Crystal  Functional  Remark  σ(occupied KS defect level) over sites, q = 0 [eV]
O vacancy in amorphous In–Ga–Mg–O with a cation ratio In:Ga:Mg of 1:1:1  DD-PBE0  a learned potential made the glass; leaves out levels buried in the valence band  0.46
V_O in amorphous In-Ta-O (In:Ta = 5:1 at. ratio)  HISS  a learned potential made the glass; leaves out levels buried in the valence band; some of its traps are shallow in r2SCAN, and may ionise in a larger cell  0.60
V_O in amorphous Ga-Sn-O (Ga:Sn = 1:1 at. ratio)  HISS  a learned potential made the glass; leaves out levels buried in the valence band; some of its traps are shallow in r2SCAN, and may ionise in a larger cell  0.60
V_O in amorphous In-Sb-O (In:Sb = 5:1 at. ratio)  r²SCAN  a learned potential made the glass; probably too shallow; leaves out levels buried in the valence band; some of its traps are shallow in r2SCAN, and may ionise in a larger cell  0.29